We ran MACE-MPA-0 (machine-learned potential) on Al5P2Bi3 (Imm2) (remark: without LO-TO splitting) and found that its top zone-centre optical mode is 371 cm⁻¹. When Ag3Pt3Ru2 (Pmm2, orthorhombic) is calculated with SevenNet-l3i5 (machine-learned potential), the atomic volume is 16.0 Å³/atom. When CsCdTlP2 (C2/m) is calculated with PET-MAD-S 1.6 (machine-learned potential), the G_VRH is 7.05 GPa, the VRH-averaged elastic modulus E is 19.06 GPa, the Poisson's ratio (Hill) is 0.353, the polycrystalline P-wave velocity is 2.417 km/s, the speed of sound (shear waves, polycrystal) is 1.153 km/s and the Debye temperature from elastic constants is 121.5 K. When SnPt2U2 (P4/mbm, tetragonal) is calculated with CHGNet 0.3.0 (machine-learned potential), the atomic volume is 22.1 Å³/atom. We ran MS-PBEl on CdCu2SiSe2Te2 (C2, monoclinic) and found that its atomic volume is 25.2 Å³/atom. We ran r2SCAN+rVV10 on TaHfTeSSe2 (Pm, monoclinic) (-1.2% biaxial strain in the (001) plane) and found that its atomic volume is 23.6 Å³/atom. When Ta4HfC3N (Cm, monoclinic) is calculated with LDA (VWN), the theoretical band gap Eg is 0.00 eV. When RhIr2Te8 (P-1, triclinic) is calculated with rSCAN, the average DOS within approximately ±0.4 eV of the Fermi level is 0.321 states/eV per atom. When NbTa5C3 (P31m, trigonal) (on the lattice of Hf5NbC3) is calculated with PBEsol, the average DOS within approximately ±0.2 eV of the Fermi level is 0.291 states/eV per atom. When PtCo2PdGe2 (Amm2, orthorhombic) (at 1.5 GPa) is calculated with PBEsol, the longest Ge–neighbour distance in the first coordination sphere is 2.925 Å and the change in cell volume is -0.793 %. We ran HSE06 on Co2CaAs2 (I4/mmm, tetragonal) and found that its atomic volume is 16.1 Å³/atom. We ran TASK on PtSnSe4 (C2/m, monoclinic) and found that its absorption edge at α = 10 μm⁻¹ is 1.708 eV, its R(589 nm) is 40.98 %, its refractive index at a wavelength of 589 nm is 4.029, its optical constant k at λ = 589 nm is 1.421, its refractive index at a wavelength of 193 nm is 2.289 and its optical constant k at λ = 193 nm is 1.672.